Simulation summary

We ran r²SCAN on the perfect 60° dislocation in Ge (space group Fd-3m) (Burgers vector 1/2⟨110⟩, line along ⟨110⟩, glide plane (111), core structure: shuffle set, reconstructed, split or spread over 6 Å, dipole array with cores 18 Å apart) (remark: not checked against measurements; the cell has little or no gap, so it may not be converged) and found that its length of the most compressed or shortest Ge-Ge bond at the core is 2.38 Å and its maximum Ge–Ge bond length at the dislocation core is 2.82 Å.